Simulation summary

We ran DFT (r2SCAN) on Ba4Ir9O27 (barium iridium oxide) in P-3m1 and found that its volume is 15.3 Å^3/atom.
We ran DFT (r2SCAN) on the Fe-Pd compound Fe3Pd in Fm-3m and found that its ρ_calc is 8.82 g/cm3, its decomposition energy (negative if stable) is 84 meV/atom, its cohesive energy Ec is 4.51 eV/atom and its D(EF) is 0.61 per eV per atom.
When Ta2ReCo in Fm-3m is calculated with DFT (r2SCAN), the ρ_calc is 16.25 g/cm3, the decomposition energy (negative if stable) is 41 meV/atom, the cohesive energy Ec is 7.36 eV/atom and the D(EF) is 0.33 per eV per atom.
We ran r2SCAN+rVV10 on CsBa6HfRu4O18 in P3m1 and found that its modulus of rigidity is 56 GPa and its elastic modulus is 142 GPa.
When Gd2BiO2 (gadolinium bismuth oxide) in I4/mmm is calculated with r2SCAN+rVV10, the volume is 20.5 Å^3/atom.
When Mg11Ti3O14 (magnesium titanium oxide) in R3 is calculated with hybrid DFT (HSE06), the calculated band-gap energy is 1.96 eV.
We ran DFT (r2SCAN) on ReCoOs2 in Cmcm and found that its bulk modulus K is 390 GPa.
When the Cu-In-Pb compound CuInPb2 in P4/nmm is calculated with DFT (r2SCAN), the volume is 25.0 Å^3/atom.
When Li4NiSn4O12 in C2/m is calculated with DFT (r2SCAN), the bulk modulus K is 98 GPa.
When SrCaNCl in P21/m is calculated with r2SCAN+rVV10, the calculated band-gap energy is 2.37 eV.
When the (210) face of Tm-Ir-Ga compound TmIrGa in Pnma is calculated with DFT (r2SCAN), the non-dissociative CH4 adsorption energy with the r2SCAN functional is -0.27 eV.
We ran DFT (r2SCAN) on Sr7PtSn8O24 in P4mm and found that its ρ_calc is 6.63 g/cm3, its decomposition energy (negative if stable) is 57 meV/atom and its cohesive energy Ec is 5.10 eV/atom.
When BeAlAsTe in Pca21 is calculated with hybrid DFT (HSE06), the magnetization M is 0.00 μ_B/atom.
We ran DD-RSH-CAM with spin-orbit coupling on Cu2Ta4O11 (copper tantalum oxide) in C2/c and found that its calculated band-gap energy is 3.40 eV.
We ran DFT (r2SCAN) on tetragonal CuRh2O4 and found that its magnetization M is 0.14 μ_B/atom.
We ran DFT (r2SCAN) on LuHgHf2N2 in P63/mmc and found that its ρ_calc is 13.67 g/cm3, its decomposition energy (negative if stable) is 63 meV/atom, its cohesive energy Ec is 5.90 eV/atom and its D(EF) is 0.31 per eV per atom.
When Sr2AuO3 (strontium gold oxide) in C2/m is calculated with r2SCAN+rVV10, the formation enthalpy is -2.15 eV/atom.
When Ta2VSi2 (tantalum vanadium silicide) in P4/mbm is calculated with DFT (LDA), the ρ_calc is 10.86 g/cm3, the decomposition energy (negative if stable) is 82 meV/atom and the D(EF) is 0.72 per eV per atom.
We ran DFT (r2SCAN) on the (131) face of TaIrB3 (tantalum iridium boride) in Cmcm and found that its workfunction is 4.73 eV.
When Cu3Cd2Al in P4132 is calculated with DFT (r2SCAN), the bulk modulus K is 113 GPa.
When Rb2CaCdF6 in Pmc21 is calculated with DD-r2SCANH with spin-orbit coupling, the calculated band-gap energy is 9.55 eV.
When Cs2S2 (Immm) is measured, the density is 3.83 g/cm³. When Cs2S2 in Pbam is calculated with r2SCAN+rVV10, the ρ_calc is 4.07 g/cm3, the decomposition energy (negative if stable) is -43 meV/atom and the cohesive energy Ec is 3.09 eV/atom.
We ran an optimally tuned hybrid on BPH in Cm and found that its calculated band-gap energy is 3.32 eV.
When the La-Bi compound La5Bi3 in P6_3/mcm is calculated with r2SCAN+rVV10 (remark: the magnetic order is undecided), the magnetization M is 0.21 μ_B/atom.